With r2SCAN+rVV10, we obtain for the (100) surface of Co2PtNi3Al6 (P2/m) (18.3 Å film) a WF of 4.81 eV. With AM05, we obtain for a (001) film of Ni5SnAs2 (about 11 Å thick (on the ordered crystal's own axes)) a WF of 4.86 eV. Calculations on a sheet of Cu2Bi2O2SSe (P4mm) (3 layers) with DFT-LDA (remark: doubtful) yield a WF of 6.15 eV. Calculations on the (11-20) surface of Ti2SnN (P63/mmc, #194) (film 6.3 angstroms in thickness) with r2SCAN+SOC yield a WF of 3.86 eV. With GGA-PBEsol, we obtain for the (110) surface of CrRuIrGa (F-43m, #216) (film 10.5 angstroms in thickness) (remark: not the ground state) a WF of 4.87 eV. With GGA-PBEsol, we obtain for the (100) surface of SrCuNiP2 (I-4m2, #119) (film 10.0 angstroms in thickness) a WF of 3.55 eV. With HSE, we obtain for the (311) surface of Pd3In (Pm-3m, #221) (film 7.2 angstroms in thickness) a WF of 4.49 eV. Calculations on the (11-20) surface of InBiTe2 (R-3m, #166) (film 6.7 angstroms in thickness) with vdW-DF-cx (remark: doubtful) yield a WF of 4.21 eV. Calculations on the (100) surface of Ti6IrCo (I4/mmm, #139) (film 10.6 angstroms in thickness) with GGA-PBEsol yield a WF of 4.10 eV. With r²SCAN, we obtain for the (110) surface of YScIrNi (F-43m) (9.2 Å film) a WF of 3.45 eV. Calculations on the (110) surface of Sc2PdAg (P4/mmm, #123) (film 11.7 angstroms in thickness) with GGA-PBEsol yield a WF of 3.57 eV. Calculations on the (110) surface of Tl2RuCl2Br4 (C2/m) (17.0 Å film) with GGA-PBEsol yield a WF of 5.84 eV. Calculations on a two-dimensional structure of TiMoReS6 (Cm, #8) (1-layer slab) with HSEsol yield a WF of 5.64 eV. With GGA-PBEsol, we obtain for the (001) surface of Pt2Ni (I4/mmm) (5.5 Å film) a WF of 5.64 eV. With HISS+SOC, we obtain for the (010) surface of HfZrBi (Pnma) (7.8 Å film) a WF of 3.55 eV. With r2SCAN+D3(BJ)+SOC, we obtain for the (100) surface of AgAl (C2/m, #12) (film 12.2 angstroms in thickness) a WF of 4.41 eV. Calculations on the (111) surface of L12 TmPt3 (film 4.7 angstroms in thickness) with GGA-PBEsol yield a WF of 4.08 eV. With HSE, we obtain for the (11-20) surface of LaPd2Ga (R-3m, #166) (film 6.6 angstroms in thickness) a WF of 3.46 eV. Calculations on the (001) surface of Ta2Pd (P4/nmm) (9.3 Å film) with rVV10 yield a WF of 4.48 eV. Calculations on the (10-10) surface of D019 WIr3 (P63/mmc) (19.0 Å film) with BLYP yield a WF of 4.73 eV. Calculations on the (110) surface of V2NbTa2C5 (I4/mmm) (8.7 Å film) with r2SCAN+SOC yield a WF of 3.76 eV. With HSE, we obtain for the (110) surface of Ta5Rh (P4/mmm, #123) (film 4.6 angstroms in thickness) a WF of 4.51 eV. Calculations on the (10-10) surface of Sc3RhAl3Si2 (P-62m, #189) (film 11.4 angstroms in thickness) with HSE yield a WF of 3.42 eV. Calculations on the (110) surface of RuPtNi3Al5 (P4mm) (6.3 Å film) with r²SCAN yield a WF of 4.83 eV. Calculations on a two-dimensional structure of NbMoSe3Te (Pmn21, #31) (3 layers thick) with HSE06+D3(BJ) (remark: doubtful) yield a WF of 5.70 eV. With DFT-LDA, we obtain for the (110) surface of MgRuIrSn (F-43m) (8.9 Å film) a WF of 4.54 eV. Calculations on the (11-20) surface of LaZnSi (P63/mmc) (4.2 Å film) with GGA-PBEsol yield a WF of 3.36 eV. Calculations on the (110) surface of ScHf4Zn5 (P4/mmm, #123) (film 6.9 angstroms in thickness) with r2SCAN+SOC yield a WF of 4.25 eV. Calculations on the (001) surface of ZrCrB (P4/nmm, #129) (film 6.7 angstroms in thickness) with r²SCAN yield a WF of 3.64 eV. Calculations on the (11-20) surface of Mn2ZnC (R-3m) (4.2 Å film) with r²SCAN (remark: doubtful) yield a WF of 3.89 eV. With HSE, we obtain for the (001) surface of ZrTaSi (I4/mmm) (14.6 Å film) a WF of 3.07 eV. Calculations on the (110) surface of Ta4WRu (P4/mmm, #123) (film 6.8 angstroms in thickness) with MS-B86bl yield a WF of 4.53 eV.